Simulation summary

Mn2AlO6 in P-31m, No. 162, (10-10) surface plane, 16.3-Å-thick slab / DFT-PBEsol / magnetic moment per atom 0.56 μB/atom
PbF3 in Fm-3m, No. 225, (001) surface plane, 18.0-Å-thick slab / mTASK / valence band maximum below the vacuum level 8.49 eV